Computed values

SrCa₃Si₄ [Pmm2] | r2SCAN meta-GGA | resistivity times mean free path along worst axis 69.0 ×10⁻¹⁶ Ω m²
La₃Pt₂Cu₂Si₄ [Immm] | r2SCAN meta-GGA | resistivity times mean free path along worst axis 25.3 ×10⁻¹⁶ Ω m²
Ta₂NbTe₆ [C2/m] | r²SCAN+rVV10 | resistivity times mean free path along worst axis 96.0 ×10⁻¹⁶ Ω m²
MgPd₅Zn₆ [Immm] | r2SCAN meta-GGA | resistivity times mean free path along worst axis 13.4 ×10⁻¹⁶ Ω m²